DFT results

* wurtzite BeO (P63mc), vacancy of O next to interstitial H, charge -1, Cs symmetry: RPBE at r²SCAN's lattice average distance between the defect H atom and 2 neighboring Be atoms 1.369 angstrom